First-principles data

LAK on r2SCAN geometries gives an O atom (bonded to 2 Ga and 2 Zn; 3.41 Å from the defect) at interstitial H (charge -1; as a hydroxyl; nearest metals Ga at 2.4 Å, Ga at 2.6 Å, Zn at 2.6 Å, Ga at 2.7 Å and Zn at 2.9 Å) in amorphous Ga-Zn-O with Ga:Zn = 5:1 (remark: such values missed their lab check; a learned potential made the glass; metals trap two of the electrons; includes a lasting rearrangement of the glass) a quadrupole coupling C_Q of ¹⁷O of -0.99 MHz. r²SCAN gives an O atom (bonded to 3 Ga; 3.14 Å from the defect) at an O vacancy (charge 0; the missing O was bonded to 3 In and 1 Ga; nearest metals Ga at 1.6 Å, In at 1.8 Å, In at 2.6 Å, In at 2.7 Å and Ga at 3.2 Å) in amorphous mixed oxide of indium, gallium and zinc in the atomic proportions 1:4:1 (remark: such values missed their lab check; a learned potential made the glass) a quadrupole coupling C_Q of ¹⁷O of 3.29 MHz and a field-gradient asymmetry η of 0.29. HSE06 on r2SCAN geometries predicts that an O atom (bonded to 2 In and 2 Zn at 1.88 to 2.24 Å) in amorphous In-Zn-O with In:Zn = 2:1 (no defects, quench #7) (remark: such values missed their lab check; a learned potential made the glass) has a quadrupole coupling C_Q of ¹⁷O of -1.30 MHz. LAK on r2SCAN geometries gives an O atom (bonded to 2 Ga and 1 Zn; 2.65 Å from the defect) at an O vacancy holding two H (charge 0; as two H on metals; the missing O was bonded to 3 Ga; nearest metals Ga at 1.8 Å, Ga at 2.1 Å, Ga at 2.2 Å, Zn at 3.4 Å and Ga at 3.5 Å) in amorphous Ga-Zn oxide (Ga:Zn = 2:1) (remark: such values missed their lab check; a learned potential made the glass) a quadrupole coupling C_Q of ¹⁷O of 5.05 MHz.